DFT results

Ga$_3$In$_3$S$_2$Te$_4$ (Cm, monoclinic), 2D sheet, layer count 1 | rVV10 | m$_e$* 0.29 mₑ